Computed values

According to TASK, an As vacancy near the interface of Al2O3 on In-terminated InAs(001) (2.0 Å into the InAs from interface 1, the upper cation-terminated (001) face of InAs against Al2O3, at a site bonded to 4 In) (remark: one site in one model; one charge is only metastable; includes a wider rearrangement of the stack; the defect moves or rebonds away from this site; not converged with the cell's size; the same calculation in HSE06 missed its lab check) has a defect transition level (-1/-3) above E$_V$ of InAs of 1.49 eV.
According to r²SCAN, an In-site vacancy near the interface of HfO$_2$ atop In-terminated InAs(001) (3.5 Å into the InAs from interface 2, the lower cation-terminated (001) face of InAs against HfO2, at a site bonded to 4 As) (remark: one site in one model; one charge is only metastable; the defect moves or rebonds away from this site; the same calculation in HSE06 missed its lab check) has a defect transition level (+1/0) above E$_V$ of InAs of 0.76 eV.